Calculated properties

Within r2SCANh, PtTiO4 (#65) is found to have a calculated band gap of 0.98 eV.
Within DFT-r2SCAN, a (0001)-oriented Nd4Ti3O12 surface (#148) (remark: 4f levels left out) is found to have an IP of 5.88 eV.
Within HSEsol, Hg3V2O6 (P-1) is found to have a mean atomic volume of 15.7 Å³/atom.
ScCu3Ga2 (P-3m1) was studied in DFT-r2SCAN, where its formation energy per atom equals -0.30 eV/atom.
BeH2 (#115) was studied in DFT-r2SCAN, where its magnetic moment equals 0.00 μ_B/atom.
Within DFT-r2SCAN, CrB-type ScSi is found to have a bulk modulus of 107 GPa.
Within DFT-r2SCAN, KZr2Ni2Bi2Sb (P3m1) is found to have a theoretical density of 7.27 g/cm3 and a cohesion energy of 4.17 eV/atom.
Within r2SCAN+rVV10, GeTeO4 (#11) is found to have a formation energy per atom of -1.42 eV/atom.
Hg2MoO4 (#13) was studied in r2SCAN+rVV10, where its magnetic moment equals 0.00 μ_B/atom.
Within DFT-r2SCAN, SrHf2N3 (P-3m1) is found to have a formation energy per atom of -1.72 eV/atom.
Tl5V3O12 (Ia-3d) was studied in r2SCAN+U, where its theoretical density equals 7.38 g/cm3 and its ΔE vs. competing phases equals 9 meV/atom.
Hf4AsN4Br2 (#166) was studied in r2SCAN+rVV10, where its theoretical density equals 9.02 g/cm3, its ΔE vs. competing phases equals 29 meV/atom, its cohesion energy equals 6.50 eV/atom and its N(EF) equals 0.12 per eV per atom.
The (103) surface of ThCr2Si2-type BaPd2As2 (I4/mmm) was studied in DFT-r2SCAN, where its surface formation energy equals 0.50 J m-2.
Within r2SCANh, PbSiO3 (#221) is found to have an optical permittivity ε_opt of 5.23, a lowest optical phonon frequency ω_opt(Γ) of 123 cm-1 and a top of the phonon spectrum at Γ with the LO–TO correction applied of 683 cm-1.
MgBeSn2P4 (#82) was studied in DD-r2SCANH with spin-orbit coupling, where its calculated band gap equals 1.95 eV.
Within r2SCAN+rVV10, TiNb3Te3I5 (#160) is found to have a magnetic moment of 0.00 μ_B/atom.
Within DFT-r2SCAN, a (001)-oriented MgCoIn surface (#131) is found to have a work function Φ of 3.66 eV.
Within DFT-r2SCAN, a (211)-oriented MgB2O4 surface (#82) (remark: may be polar) is found to have a surface formation energy of 1.24 J m-2.
Within DFT-PBEsol, Dy3PbB (Pm-3m) is found to have a formation energy per atom of -0.42 eV/atom.
Li6Hf2Zr5TiNi8In6Pb2 (#8) was studied in DFT-HSE06, where its calculated band gap equals 0.00 eV.
CuPd3O4 (#53) (temperature: 300) was studied in Boltzmann equation in PET-MAD, on a structure that the potential relaxed and DFT didn't, where its orientationally averaged κph at room temperature from the BTE with MLIP force constants equals 36.30 W/(m·K), its κL along the highest-κL direction (BTE, MLIP, 300 K) equals 39.95 W/(m·K), its min. principal κL (300 K, BTE, MLIP) equals 30.71 W/(m·K), its κph anisotropy ratio (max/min, 300 K, MLFF + BTE) equals 1.30, its average lattice thermal conductivity without isotope scattering at room temperature from the Boltzmann transport equation with a machine-learned interatomic potential equals 38.43 W/(m·K) and its average phonon broadening relative to mode frequency at room temperature from the BTE with a machine-learning force field equals 0.70 %.
Within DFT-r2SCAN, TlCrSnS4 (#6) is found to have an inverse absorption coefficient α⁻¹ at 30.4 nm from time-dependent density functional theory of 45.1 nm, an inverse absorption coefficient α⁻¹ at 58.4 nm from time-dependent density functional theory of 18.4 nm, a reflectance at a wavelength of 30.4 nm from time-dependent density functional theory of 0.16 % and a reflectance at a wavelength of 58.4 nm from time-dependent density functional theory of 6.4 %.
NiPdO2 (I4122) was studied in r2SCAN+U, where its bulk modulus equals 166 GPa.
Within DFT-r2SCAN, MgO2 (Pbca) is found to have a mean atomic volume of 9.5 Å³/atom.
CaLaNiN2 (Pnma) was studied in DFT-r2SCAN (remark: the magnetic order is undecided), where its magnetic moment equals 0.00 μ_B/atom.
Sr3GeV2O9 (#164) was studied in DFT-r2SCAN, where its mean atomic volume equals 11.2 Å³/atom.
Within phonons at Γ and the response to a field (r2SCAN), ordered HgAs1.5P0.5 (#5) is found to have an εs (AMSET input) of 24.6 and an effective polar phonon energy of 10 meV.
CsMg3GeBi (#129) (temperature: 300) was studied in DFT-r2SCAN, where its highest principal lattice thermal conductivity (LTC) at room temperature from an r2SCAN phonon BTE calculation equals 3.27 W/(m·K), its direction-averaged phonon thermal conductivity of the isotopically pure crystal at room temperature from the Boltzmann transport equation with r2SCAN equals 2.47 W/(m·K), its fractional four-phonon contribution to the inverse lifetime of heat-carrying phonons at room temperature from Boltzmann transport theory at the r2SCAN level equals 10.1 %, its phonon mean free path at which the normalized cumulative κL reaches 0.5 (BTE with r2SCAN, T = 300 K) equals 14.9 nm, its r2SCAN phonon thermal conductivity in the a direction at room temperature from Boltzmann transport theory equals 3.27 W/(m·K) and its κ_lat,b (300 K, BTE, r2SCAN) equals 3.27 W/(m·K).
Within r2SCAN with the gap of HSE06, with independent particles, half-Heusler ZrCoBi is found to have an extinction coefficient k of the film at 365 nm of 3.48 and a film refractive index at 365 nm of 3.82.
a (211)-oriented ScNi2B2C surface (#123) (non-spin-polarized) was studied in DFT-r2SCAN, where its surface formation energy equals 2.11 J m-2.
Within r2SCAN+U, AlVO4 (#20) is found to have a mean atomic volume of 20.3 Å³/atom.
K3InP2 (Ibam) was studied in DFT-HSE06, where its calculated minimum direct energy gap equals 1.53 eV, its calculated band gap in the presence of spin-orbit coupling equals 1.51 eV, its theoretical density equals 2.57 g/cm3 and its ΔE vs. competing phases equals -28 meV/atom. In the lab, K3InP2 (Ibam) shows a density of 2.58 g/cm³ (orthorhombic, X-ray density).